Measurements on Cd (P63/mmc) find a C33 of 49.9 GPa (hcp (Mg type), single crystal), a C44 of 18.5 GPa (hexagonal, single crystal, 293 K, ultrasonic) and a C66 of 37.5 GPa (hexagonal, single crystal, 298 K). At the HSE06 level, hcp Cd shows a C33 of 49.6 GPa, a C44 of 22.3 GPa and a C66 of 36.0 GPa.
According to vdW-DF3-opt2, half-Heusler CoSbTi (F-43m) has a C33 of 271 GPa, a C44 of 69.0 GPa and a C66 of 69.0 GPa.